Simulation summary

Within r²SCAN with half a core hole, an O atom (neighbours Ga at 1.87 Å (which has 4 O), In at 2.06 Å (4 O), In at 2.09 Å (5 O)) in amorphous oxide with a metal composition of In:Ga:Zn = 2:1:2 (defect-free, quenched sample 7, 1 eV broadening, energy scale calibrated to ZnO's measured peak) (remark: such values missed their lab check; a learned potential made the glass) is found to have a rising-edge energy at 0.25 Mb in the O K-edge absorption spectrum of 531.68 eV, a spectral centroid Ec of the oxygen K-edge absorption in the range 528 to 548 eV of 538.73 eV, a X-ray absorption peak energy Ep (O K edge, 1st of 2 peaks) of 533.2 eV and an energy of the 2nd of 2 maxima in the oxygen K-edge X-ray absorption spectrum of 539.1 eV. Within LAK with a full core hole on r²SCAN geometries, an O atom (neighbours Zn at 1.93 Å (which has 4 O), In at 2.07 Å (6 O), In at 2.12 Å (6 O)) in amorphous ternary oxide containing indium and zinc in a mole ratio of 1 to 3 (defect-free, quenched sample 5, 1 eV broadening, energy scale calibrated to ZnO's measured peak) (remark: such values missed their lab check; a learned potential made the glass) is found to have a rising-edge energy at 0.25 Mb in the O K-edge absorption spectrum of 531.43 eV, a spectral centroid Ec of the oxygen K-edge absorption in the range 528 to 548 eV of 538.16 eV, a X-ray absorption peak energy Ep (O K edge, 1st of 5 peaks) of 533.6 eV, an energy of the 2nd of 5 maxima in the oxygen K-edge X-ray absorption spectrum of 536.8 eV, an E_peak (O K-edge absorption, peak 3 of 5) of 539.6 eV and an O K-edge XANES peak energy (peak 4 of 5) of 541.9 eV. An O atom (neighbours Zn at 1.92 Å (which has 4 O), In at 2.16 Å (6 O), In at 2.26 Å (5 O), In at 2.28 Å (6 O)) in amorphous ternary oxide containing indium and zinc in a mole ratio of 1 to 1 (defect-free, quenched sample 7, 1 eV broadening, energy scale calibrated to ZnO's measured peak) was studied in r²SCAN with half a core hole (remark: such values missed their lab check; a learned potential made the glass), where its rising-edge energy at 0.25 Mb in the O K-edge absorption spectrum equals 531.51 eV, its spectral centroid Ec of the oxygen K-edge absorption in the range 528 to 548 eV equals 538.52 eV, its X-ray absorption peak energy Ep (O K edge, 1st of 3 peaks) equals 533.9 eV, its energy of the 2nd of 3 maxima in the oxygen K-edge X-ray absorption spectrum equals 539.6 eV and its E_peak (O K-edge absorption, peak 3 of 3) equals 544.6 eV. Within LAK with a full core hole on r²SCAN geometries, an O atom (neighbours Ga at 1.78 Å (which has 4 O), Ga at 1.79 Å (4 O); 3.12 Å from the defect) at an O vacancy (charge +2; the missing O was bonded to 2 In and 1 Ga; nearest metals In at 2.2 Å, In at 2.3 Å, Ga at 2.8 Å, Ga at 3.3 Å and Ga at 3.5 Å) in amorphous ternary oxide containing indium and gallium in a mole ratio of 1 to 2 (1 eV broadening, energy scale calibrated to ZnO's measured peak) (remark: such values missed their lab check; a learned potential made the glass; includes a lasting rearrangement of the glass) is found to have a rising-edge energy at 0.25 Mb in the O K-edge absorption spectrum of 531.83 eV, a spectral centroid Ec of the oxygen K-edge absorption in the range 528 to 548 eV of 538.48 eV, a X-ray absorption peak energy Ep (O K edge, 1st of 3 peaks) of 534.3 eV, an energy of the 2nd of 3 maxima in the oxygen K-edge X-ray absorption spectrum of 537.4 eV and an E_peak (O K-edge absorption, peak 3 of 3) of 546.5 eV. An O atom (neighbours Ga at 1.87 Å (which has 4 O), Ga at 1.89 Å (4 O), Ga at 1.92 Å (5 O)) in amorphous ternary oxide containing gallium and zinc in a mole ratio of 2 to 1 (defect-free, quenched sample 6, 1 eV broadening, energy scale calibrated to ZnO's measured peak) was studied in r²SCAN with half a core hole (remark: such values missed their lab check; a learned potential made the glass), where its rising-edge energy at 0.25 Mb in the O K-edge absorption spectrum equals 532.98 eV, its spectral centroid Ec of the oxygen K-edge absorption in the range 528 to 548 eV equals 539.17 eV, its X-ray absorption peak energy Ep (O K edge, 1st of 3 peaks) equals 536.6 eV, its energy of the 2nd of 3 maxima in the oxygen K-edge X-ray absorption spectrum equals 539.5 eV and its E_peak (O K-edge absorption, peak 3 of 3) equals 547.1 eV. An O atom (neighbours Zn at 1.81 Å (which has 3 O), Ga at 1.84 Å (4 O), In at 2.07 Å (4 O); 2.31 Å from the defect) at an O vacancy (charge +2; the missing O was bonded to 2 In and 2 Zn; nearest metals In at 2.4 Å, Zn at 2.4 Å, Zn at 2.5 Å, In at 2.7 Å and Ga at 3.4 Å) in a-InGaZnO₄ (low density, 5.24 g/cc) (1 eV broadening, energy scale calibrated to ZnO's measured peak) was studied in r²SCAN with a full core hole (remark: such values missed their lab check; a learned potential made the glass), where its rising-edge energy at 0.25 Mb in the O K-edge absorption spectrum equals 532.49 eV, its spectral centroid Ec of the oxygen K-edge absorption in the range 528 to 548 eV equals 538.71 eV, its X-ray absorption peak energy Ep (O K edge, 1st of 3 peaks) equals 533.9 eV, its energy of the 2nd of 3 maxima in the oxygen K-edge X-ray absorption spectrum equals 535.7 eV and its E_peak (O K-edge absorption, peak 3 of 3) equals 546.8 eV. Within LAK with a full core hole on r²SCAN geometries, the O atom (of those within 4 Å) whose 1s level changes most at an O vacancy (charge +2) in amorphous oxide with a metal composition of In:Ga:Zn = 2:1:1 (remark: such values missed their lab check; a learned potential made the glass; some sites aren't minima in HSE06; some sites include a lasting rearrangement of the glass) is found to have an average O K-edge XAS onset for the 3 atoms with 2 In and 2 Zn nearest neighbors (σ_abs = 0.25 Mb, 1 eV broadening, calibrated against the measured peak of ZnO) of 531.00 eV, an average O K-edge XAS onset for the 3 atoms with 3 In and 1 Ga nearest neighbors (σ_abs = 0.25 Mb, 1 eV broadening, calibrated against the measured peak of ZnO) of 531.31 eV, an O K-edge onset for O bonded to 1 In + 1 Ga + 1 Zn (σ = 0.25 Mb, 1 eV broadening, calibrated to expt. ZnO peak, avg. of 6 sites) of 531.62 eV, a centre of gravity of the oxygen K-edge absorption spectrum over 528–548 eV, with 1 eV broadening and calibration to the measured peak of ZnO, averaged across 34 sites of 538.45 eV, an O K-edge XANES centroid energy (min. of 34 sites, range 528–548 eV, broadening 1 eV, calibrated to the expt. ZnO peak) of 537.90 eV and a centroid energy Ec of the O K-edge X-ray absorption spectrum (integration window 528–548 eV, 1 eV broadening, measured ZnO peak as energy calibrant, largest value for 34 sites) of 538.95 eV. An O atom (neighbours Ga at 1.83 Å (which has 4 O), Ga at 1.84 Å (4 O), Zn at 1.95 Å (4 O), Zn at 2.33 Å (5 O)) in amorphous ternary oxide containing gallium and zinc in a mole ratio of 1 to 1 (defect-free, quenched sample 6, 1 eV broadening, energy scale calibrated to ZnO's measured peak) was studied in r²SCAN with half a core hole (remark: such values missed their lab check; a learned potential made the glass), where its rising-edge energy at 0.25 Mb in the O K-edge absorption spectrum equals 533.10 eV, its spectral centroid Ec of the oxygen K-edge absorption in the range 528 to 548 eV equals 539.56 eV, its X-ray absorption peak energy Ep (O K edge, 1st of 2 peaks) equals 537.6 eV and its energy of the 2nd of 2 maxima in the oxygen K-edge X-ray absorption spectrum equals 542.3 eV. An O atom (neighbours Ga at 1.93 Å (which has 4 O), In at 2.22 Å (6 O), Zn at 2.22 Å (4 O), In at 2.34 Å (6 O); 3.91 Å from the defect) at an O vacancy (charge +2; the missing O was bonded to 1 In and 2 Ga; nearest metals In at 1.9 Å, Ga at 2.5 Å, Ga at 2.6 Å, Ga at 3.0 Å and Ga at 3.3 Å) in amorphous oxide with a metal composition of In:Ga:Zn = 2:3:1 (1 eV broadening, energy scale calibrated to ZnO's measured peak) was studied in LAK with a full core hole on r²SCAN geometries (remark: such values missed their lab check; a learned potential made the glass), where its rising-edge energy at 0.25 Mb in the O K-edge absorption spectrum equals 532.03 eV, its spectral centroid Ec of the oxygen K-edge absorption in the range 528 to 548 eV equals 537.71 eV and its O K-edge absorption peak energy (single peak) equals 533.4 eV. An O atom (neighbours Zn at 1.95 Å (which has 4 O), Zn at 1.95 Å (4 O), Zn at 1.99 Å (3 O), Zn at 2.06 Å (4 O); 2.98 Å from the defect) at an O vacancy (charge 0; the missing O was bonded to 1 Ga and 2 Zn; nearest metals Zn at 1.3 Å, Ga at 1.6 Å, Zn at 1.7 Å, Zn at 3.4 Å and Ga at 3.5 Å) in amorphous ternary oxide containing gallium and zinc in a mole ratio of 1 to 2 (1 eV broadening, energy scale calibrated to ZnO's measured peak) was studied in r²SCAN with a full core hole (remark: such values missed their lab check; a learned potential made the glass), where its rising-edge energy at 0.25 Mb in the O K-edge absorption spectrum equals 531.81 eV, its spectral centroid Ec of the oxygen K-edge absorption in the range 528 to 548 eV equals 538.88 eV, its X-ray absorption peak energy Ep (O K edge, 1st of 3 peaks) equals 534.1 eV, its energy of the 2nd of 3 maxima in the oxygen K-edge X-ray absorption spectrum equals 537.3 eV and its E_peak (O K-edge absorption, peak 3 of 3) equals 539.4 eV. An O atom (neighbours Ga at 1.87 Å (which has 4 O), Zn at 1.97 Å (4 O), In at 2.13 Å (5 O)) in amorphous oxide with a metal composition of In:Ga:Zn = 3:1:2 (defect-free, quenched sample 5, 1 eV broadening, energy scale calibrated to ZnO's measured peak) was studied in LAK with a full core hole on r²SCAN geometries (remark: such values missed their lab check; a learned potential made the glass), where its rising-edge energy at 0.25 Mb in the O K-edge absorption spectrum equals 531.98 eV, its spectral centroid Ec of the oxygen K-edge absorption in the range 528 to 548 eV equals 538.50 eV, its X-ray absorption peak energy Ep (O K edge, 1st of 4 peaks) equals 534.3 eV, its energy of the 2nd of 4 maxima in the oxygen K-edge X-ray absorption spectrum equals 536.0 eV, its E_peak (O K-edge absorption, peak 3 of 4) equals 539.0 eV and its O K-edge XANES peak energy (peak 4 of 4) equals 546.1 eV. An O atom (neighbours Zn at 1.96 Å (which has 4 O), Zn at 1.97 Å (4 O), Zn at 2.07 Å (4 O), In at 2.21 Å (6 O)) in amorphous ternary oxide containing indium and zinc in a mole ratio of 1 to 2 (defect-free, quenched sample 5, 1 eV broadening, energy scale calibrated to ZnO's measured peak) was studied in r²SCAN with half a core hole (remark: such values missed their lab check; a learned potential made the glass), where its rising-edge energy at 0.25 Mb in the O K-edge absorption spectrum equals 531.84 eV, its spectral centroid Ec of the oxygen K-edge absorption in the range 528 to 548 eV equals 538.57 eV, its X-ray absorption peak energy Ep (O K edge, 1st of 3 peaks) equals 536.8 eV, its energy of the 2nd of 3 maxima in the oxygen K-edge X-ray absorption spectrum equals 538.6 eV and its E_peak (O K-edge absorption, peak 3 of 3) equals 546.8 eV. An O atom (neighbours Ga at 1.82 Å (which has 4 O), In at 2.11 Å (5 O), In at 2.12 Å (6 O); 2.75 Å from the defect) at an O vacancy (charge +2; the missing O was bonded to 1 In and 2 Ga; nearest metals In at 2.2 Å, Ga at 2.4 Å, Ga at 3.2 Å, In at 3.7 Å and Ga at 3.8 Å) in amorphous In-Ga-Zn oxide (In:Ga:Zn = 3:2:1) (1 eV broadening, energy scale calibrated to ZnO's measured peak) was studied in r²SCAN with half a core hole (remark: such values missed their lab check; a learned potential made the glass), where its rising-edge energy at 0.25 Mb in the O K-edge absorption spectrum equals 531.82 eV, its spectral centroid Ec of the oxygen K-edge absorption in the range 528 to 548 eV equals 538.71 eV, its X-ray absorption peak energy Ep (O K edge, 1st of 3 peaks) equals 534.2 eV, its energy of the 2nd of 3 maxima in the oxygen K-edge X-ray absorption spectrum equals 535.9 eV and its E_peak (O K-edge absorption, peak 3 of 3) equals 541.0 eV. Within r²SCAN with half a core hole, an O atom (neighbours Ga at 1.90 Å (which has 4 O), In at 2.10 Å (5 O), In at 2.21 Å (5 O)) in amorphous ternary oxide containing indium and gallium in a mole ratio of 2 to 1 (defect-free, quenched sample 3, 1 eV broadening, energy scale calibrated to ZnO's measured peak) (remark: such values missed their lab check; a learned potential made the glass) is found to have a rising-edge energy at 0.25 Mb in the O K-edge absorption spectrum of 531.48 eV, a spectral centroid Ec of the oxygen K-edge absorption in the range 528 to 548 eV of 538.64 eV, a X-ray absorption peak energy Ep (O K edge, 1st of 2 peaks) of 533.8 eV and an energy of the 2nd of 2 maxima in the oxygen K-edge X-ray absorption spectrum of 538.9 eV. Within r²SCAN with half a core hole, an O atom (neighbours In at 2.23 Å (which has 6 O), In at 2.23 Å (6 O), In at 2.23 Å (6 O)) in amorphous oxide with a metal composition of In:Ga:Zn = 4:1:1 (defect-free, quenched sample 7, 1 eV broadening, energy scale calibrated to ZnO's measured peak) (remark: such values missed their lab check; a learned potential made the glass) is found to have a rising-edge energy at 0.25 Mb in the O K-edge absorption spectrum of 530.66 eV, a spectral centroid Ec of the oxygen K-edge absorption in the range 528 to 548 eV of 537.66 eV, a X-ray absorption peak energy Ep (O K edge, 1st of 3 peaks) of 532.9 eV, an energy of the 2nd of 3 maxima in the oxygen K-edge X-ray absorption spectrum of 535.7 eV and an E_peak (O K-edge absorption, peak 3 of 3) of 539.4 eV. Within r²SCAN with a full core hole, an O atom (neighbours Ga at 1.89 Å (which has 4 O), Zn at 1.93 Å (3 O), Ga at 1.96 Å (5 O); 2.99 Å from the defect) at an O vacancy (charge 0; the missing O was bonded to 2 Ga and 1 Zn; nearest metals Ga at 1.5 Å, Ga at 1.6 Å, Zn at 1.9 Å, Ga at 3.5 Å and Zn at 3.5 Å) in amorphous In-Ga-Zn oxide (In:Ga:Zn = 1:3:2) (1 eV broadening, energy scale calibrated to ZnO's measured peak) (remark: such values missed their lab check; a learned potential made the glass) is found to have a rising-edge energy at 0.25 Mb in the O K-edge absorption spectrum of 531.64 eV, a spectral centroid Ec of the oxygen K-edge absorption in the range 528 to 548 eV of 538.47 eV, a X-ray absorption peak energy Ep (O K edge, 1st of 4 peaks) of 534.9 eV, an energy of the 2nd of 4 maxima in the oxygen K-edge X-ray absorption spectrum of 537.4 eV, an E_peak (O K-edge absorption, peak 3 of 4) of 539.9 eV and an O K-edge XANES peak energy (peak 4 of 4) of 543.7 eV. Within r²SCAN with a full core hole, an O atom (neighbours Ga at 1.79 Å (which has 4 O), Ga at 1.96 Å (5 O), Zn at 1.97 Å (4 O)) in amorphous ternary oxide containing gallium and zinc in a mole ratio of 5 to 1 (defect-free, quenched sample 8, 1 eV broadening, energy scale calibrated to ZnO's measured peak) (remark: such values missed their lab check; a learned potential made the glass) is found to have a rising-edge energy at 0.25 Mb in the O K-edge absorption spectrum of 532.49 eV, a spectral centroid Ec of the oxygen K-edge absorption in the range 528 to 548 eV of 538.54 eV, a X-ray absorption peak energy Ep (O K edge, 1st of 2 peaks) of 534.2 eV and an energy of the 2nd of 2 maxima in the oxygen K-edge X-ray absorption spectrum of 538.8 eV. An O atom (neighbours In at 2.12 Å (which has 5 O), In at 2.21 Å (5 O), In at 2.21 Å (6 O), In at 2.23 Å (6 O); 2.67 Å from the defect) at an O vacancy (charge 0; the missing O was bonded to 4 In; nearest metals In at 1.8 Å, In at 2.0 Å, In at 2.4 Å, In at 2.6 Å and In at 3.3 Å) in amorphous ternary oxide containing indium and gallium in a mole ratio of 3 to 1 (1 eV broadening, energy scale calibrated to ZnO's measured peak) was studied in LAK with a full core hole on r²SCAN geometries (remark: such values missed their lab check; a learned potential made the glass; it may ionize in a larger cell), where its rising-edge energy at 0.25 Mb in the O K-edge absorption spectrum equals 531.49 eV, its spectral centroid Ec of the oxygen K-edge absorption in the range 528 to 548 eV equals 538.35 eV, its X-ray absorption peak energy Ep (O K edge, 1st of 2 peaks) equals 533.5 eV and its energy of the 2nd of 2 maxima in the oxygen K-edge X-ray absorption spectrum equals 538.2 eV. Within r²SCAN with half a core hole, an O atom (neighbours Ga at 1.82 Å (which has 4 O), In at 2.11 Å (5 O), In at 2.18 Å (5 O); 3.09 Å from the defect) at an O vacancy (charge 0; the missing O was bonded to 2 In and 1 Ga; nearest metals Zn at 1.5 Å, Ga at 1.8 Å, In at 2.2 Å, In at 2.4 Å and In at 3.7 Å) in amorphous oxide with a metal composition of In:Ga:Zn = 1:2:1 (1 eV broadening, energy scale calibrated to ZnO's measured peak) (remark: such values missed their lab check; a learned potential made the glass) is found to have a rising-edge energy at 0.25 Mb in the O K-edge absorption spectrum of 531.80 eV, a spectral centroid Ec of the oxygen K-edge absorption in the range 528 to 548 eV of 538.43 eV, a X-ray absorption peak energy Ep (O K edge, 1st of 2 peaks) of 533.4 eV and an energy of the 2nd of 2 maxima in the oxygen K-edge X-ray absorption spectrum of 537.0 eV. An O atom (neighbours In at 2.06 Å (which has 5 O), In at 2.10 Å (5 O), In at 2.17 Å (5 O); 2.54 Å from the defect) at an O vacancy (charge 0; the missing O was bonded to 3 In and 1 Ga; nearest metals Ga at 1.5 Å, In at 2.2 Å, In at 2.2 Å, In at 2.8 Å and In at 3.6 Å) in amorphous oxide with a metal composition of In:Ga:Zn = 10:1:1 (1 eV broadening, energy scale calibrated to ZnO's measured peak) was studied in r²SCAN with a full core hole (remark: such values missed their lab check; a learned potential made the glass; the structure isn't a minimum in HSE06; includes a lasting rearrangement of the glass), where its rising-edge energy at 0.25 Mb in the O K-edge absorption spectrum equals 530.70 eV, its spectral centroid Ec of the oxygen K-edge absorption in the range 528 to 548 eV equals 537.99 eV, its X-ray absorption peak energy Ep (O K edge, 1st of 3 peaks) equals 532.2 eV, its energy of the 2nd of 3 maxima in the oxygen K-edge X-ray absorption spectrum equals 535.7 eV and its E_peak (O K-edge absorption, peak 3 of 3) equals 539.5 eV. Within r²SCAN with half a core hole, an O atom (neighbours Ga at 1.84 Å (which has 4 O), Ga at 1.87 Å (4 O), Zn at 2.00 Å (4 O), In at 2.34 Å (5 O)) in amorphous oxide with a metal composition of In:Ga:Zn = 1:4:1 (defect-free, quenched sample 5, 1 eV broadening, energy scale calibrated to ZnO's measured peak) (remark: such values missed their lab check; a learned potential made the glass) is found to have a rising-edge energy at 0.25 Mb in the O K-edge absorption spectrum of 532.92 eV, a spectral centroid Ec of the oxygen K-edge absorption in the range 528 to 548 eV of 539.34 eV, a X-ray absorption peak energy Ep (O K edge, 1st of 2 peaks) of 535.9 eV and an energy of the 2nd of 2 maxima in the oxygen K-edge X-ray absorption spectrum of 538.0 eV. An O atom (neighbours Zn at 1.93 Å (which has 3 O), Zn at 1.99 Å (4 O), Zn at 2.03 Å (4 O), Zn at 2.04 Å (4 O)) in amorphous In-Ga-Zn oxide (In:Ga:Zn = 2:1:3) (defect-free, quenched sample 7, 1 eV broadening, energy scale calibrated to ZnO's measured peak) was studied in LAK with a full core hole on r²SCAN geometries (remark: such values missed their lab check; a learned potential made the glass), where its rising-edge energy at 0.25 Mb in the O K-edge absorption spectrum equals 532.06 eV, its spectral centroid Ec of the oxygen K-edge absorption in the range 528 to 548 eV equals 538.15 eV, its X-ray absorption peak energy Ep (O K edge, 1st of 3 peaks) equals 534.9 eV, its energy of the 2nd of 3 maxima in the oxygen K-edge X-ray absorption spectrum equals 537.2 eV and its E_peak (O K-edge absorption, peak 3 of 3) equals 541.7 eV. Within r²SCAN with half a core hole, a hydroxyl's O at interstitial H (charge +1) in amorphous oxide with a metal composition of In:Ga:Zn = 4:2:3 (remark: such values missed their lab check; a learned potential made the glass; some sites aren't minima in HSE06; some sites include a lasting rearrangement of the glass) is found to have a ⟨E_onset⟩ of the O K edge (mean of 24 sites, σ_abs = 0.25 Mb, broadening 1 eV, aligned to exp. ZnO peak) of 533.38 eV, an onset energy E_onset of the O K absorption edge at 0.25 Mb (smallest of 24 site values, 1 eV broadening, calibrated against the measured ZnO peak) of 532.40 eV, an onset energy E_onset of the O K absorption edge at 0.25 Mb (largest of 24 site values, 1 eV broadening, calibrated against the measured ZnO peak) of 534.17 eV, a 1σ spread in the O K-edge onset energy across 24 sites of 0.40 eV, an average O K-edge XAS onset for the 6 atoms with 2 In and 1 Zn nearest neighbors (σ_abs = 0.25 Mb, 1 eV broadening, calibrated against the measured peak of ZnO) of 533.20 eV and an arithmetic mean of the oxygen K-edge onsets of the 4 sites whose bonding environment is 3 In (defined at 0.25 Mb, 1 eV spectral broadening, energy axis calibrated with the measured ZnO peak) of 533.27 eV. An O atom (neighbours Ga at 1.94 Å (which has 4 O), Ga at 1.95 Å (4 O), Ga at 2.17 Å (5 O), In at 2.25 Å (5 O)) in amorphous ternary oxide containing indium and gallium in a mole ratio of 1 to 1 (defect-free, quenched sample 8, 1 eV broadening, energy scale calibrated to ZnO's measured peak) was studied in LAK with a full core hole on r²SCAN geometries (remark: such values missed their lab check; a learned potential made the glass), where its rising-edge energy at 0.25 Mb in the O K-edge absorption spectrum equals 532.95 eV, its spectral centroid Ec of the oxygen K-edge absorption in the range 528 to 548 eV equals 538.22 eV, its X-ray absorption peak energy Ep (O K edge, 1st of 2 peaks) equals 534.8 eV and its energy of the 2nd of 2 maxima in the oxygen K-edge X-ray absorption spectrum equals 538.2 eV. Within LAK with a full core hole on r²SCAN geometries, an O atom (neighbours Zn at 1.96 Å (which has 5 O), In at 2.12 Å (6 O), In at 2.17 Å (6 O), In at 2.42 Å (6 O)) in amorphous ternary oxide containing indium and zinc in a mole ratio of 2 to 1 (defect-free, quenched sample 8, 1 eV broadening, energy scale calibrated to ZnO's measured peak) (remark: such values missed their lab check; a learned potential made the glass) is found to have a rising-edge energy at 0.25 Mb in the O K-edge absorption spectrum of 531.30 eV, a spectral centroid Ec of the oxygen K-edge absorption in the range 528 to 548 eV of 538.45 eV, a X-ray absorption peak energy Ep (O K edge, 1st of 4 peaks) of 533.3 eV, an energy of the 2nd of 4 maxima in the oxygen K-edge X-ray absorption spectrum of 535.8 eV, an E_peak (O K-edge absorption, peak 3 of 4) of 539.9 eV and an O K-edge XANES peak energy (peak 4 of 4) of 544.5 eV. An O atom (neighbours Ga at 1.87 Å (which has 5 O), In at 2.03 Å (5 O), In at 2.03 Å (6 O)) in amorphous oxide with a metal composition of In:Ga:Zn = 3:1:1 (defect-free, quenched sample 7, 1 eV broadening, energy scale calibrated to ZnO's measured peak) was studied in r²SCAN with half a core hole (remark: such values missed their lab check; a learned potential made the glass), where its rising-edge energy at 0.25 Mb in the O K-edge absorption spectrum equals 531.64 eV, its spectral centroid Ec of the oxygen K-edge absorption in the range 528 to 548 eV equals 539.14 eV, its X-ray absorption peak energy Ep (O K edge, 1st of 4 peaks) equals 533.6 eV, its energy of the 2nd of 4 maxima in the oxygen K-edge X-ray absorption spectrum equals 536.8 eV, its E_peak (O K-edge absorption, peak 3 of 4) equals 540.6 eV and its O K-edge XANES peak energy (peak 4 of 4) equals 546.3 eV. Within r²SCAN with half a core hole, an O atom (neighbours Ga at 1.83 Å (which has 4 O), Zn at 2.07 Å (4 O), In at 2.16 Å (6 O), In at 2.29 Å (6 O)) in amorphous oxide with a metal composition of In:Ga:Zn = 1:1:2 (defect-free, quenched sample 8, 1 eV broadening, energy scale calibrated to ZnO's measured peak) (remark: such values missed their lab check; a learned potential made the glass) is found to have a rising-edge energy at 0.25 Mb in the O K-edge absorption spectrum of 532.65 eV, a spectral centroid Ec of the oxygen K-edge absorption in the range 528 to 548 eV of 538.89 eV, a X-ray absorption peak energy Ep (O K edge, 1st of 4 peaks) of 534.3 eV, an energy of the 2nd of 4 maxima in the oxygen K-edge X-ray absorption spectrum of 538.0 eV, an E_peak (O K-edge absorption, peak 3 of 4) of 540.9 eV and an O K-edge XANES peak energy (peak 4 of 4) of 545.7 eV. Within r²SCAN with half a core hole, an O atom (of a hydroxyl; neighbours Ga at 2.08 Å (which has 5 O), In at 2.23 Å (6 O), In at 2.33 Å (5 O); H at 0.973 Å; 0.97 Å from the defect) at interstitial H (charge +1; as a hydroxyl; nearest metals Ga at 2.5 Å, In at 2.7 Å, Ga at 2.8 Å, Zn at 2.8 Å and In at 2.9 Å) in amorphous In-Ga-Zn oxide (In:Ga:Zn = 2:2:1) (1 eV broadening, energy scale calibrated to ZnO's measured peak) (remark: such values missed their lab check; a learned potential made the glass) is found to have a rising-edge energy at 0.25 Mb in the O K-edge absorption spectrum of 533.88 eV, a spectral centroid Ec of the oxygen K-edge absorption in the range 528 to 548 eV of 539.88 eV, a X-ray absorption peak energy Ep (O K edge, 1st of 2 peaks) of 538.4 eV and an energy of the 2nd of 2 maxima in the oxygen K-edge X-ray absorption spectrum of 540.3 eV. An O atom (neighbours Zn at 1.96 Å (which has 4 O), Zn at 1.99 Å (4 O), Zn at 2.00 Å (4 O), In at 2.12 Å (5 O)) in amorphous ternary oxide containing indium and zinc in a mole ratio of 1 to 5 (defect-free, quenched sample 5, 1 eV broadening, energy scale calibrated to ZnO's measured peak) was studied in r²SCAN with half a core hole (remark: such values missed their lab check; a learned potential made the glass), where its rising-edge energy at 0.25 Mb in the O K-edge absorption spectrum equals 531.56 eV, its spectral centroid Ec of the oxygen K-edge absorption in the range 528 to 548 eV equals 538.95 eV, its X-ray absorption peak energy Ep (O K edge, 1st of 3 peaks) equals 534.1 eV, its energy of the 2nd of 3 maxima in the oxygen K-edge X-ray absorption spectrum equals 535.5 eV and its E_peak (O K-edge absorption, peak 3 of 3) equals 539.3 eV. An O atom (neighbours Ga at 1.90 Å (which has 4 O), Ga at 1.94 Å (4 O), Ga at 1.98 Å (5 O); 1.47 Å from the defect) at an O vacancy (charge +2; the missing O was bonded to 4 Ga; nearest metals Ga at 2.1 Å, Ga at 2.1 Å, Ga at 2.3 Å, Ga at 2.4 Å and Ga at 3.1 Å) in amorphous Ga2O3 (1 eV broadening, energy scale calibrated to ZnO's measured peak) was studied in r²SCAN with a full core hole (remark: such values missed their lab check; a learned potential made the glass), where its rising-edge energy at 0.25 Mb in the O K-edge absorption spectrum equals 532.68 eV, its spectral centroid Ec of the oxygen K-edge absorption in the range 528 to 548 eV equals 538.76 eV, its X-ray absorption peak energy Ep (O K edge, 1st of 3 peaks) equals 534.0 eV, its energy of the 2nd of 3 maxima in the oxygen K-edge X-ray absorption spectrum equals 536.7 eV and its E_peak (O K-edge absorption, peak 3 of 3) equals 543.0 eV. An O atom (neighbours Zn at 1.91 Å (which has 4 O), Zn at 1.94 Å (5 O), In at 2.07 Å (5 O), In at 2.34 Å (6 O)) in amorphous ternary oxide containing indium and zinc in a mole ratio of 5 to 1 (defect-free, quenched sample 5, 1 eV broadening, energy scale calibrated to ZnO's measured peak) was studied in LAK with a full core hole on r²SCAN geometries (remark: such values missed their lab check; a learned potential made the glass), where its rising-edge energy at 0.25 Mb in the O K-edge absorption spectrum equals 531.72 eV, its spectral centroid Ec of the oxygen K-edge absorption in the range 528 to 548 eV equals 538.63 eV, its X-ray absorption peak energy Ep (O K edge, 1st of 2 peaks) equals 534.7 eV and its energy of the 2nd of 2 maxima in the oxygen K-edge X-ray absorption spectrum equals 545.9 eV.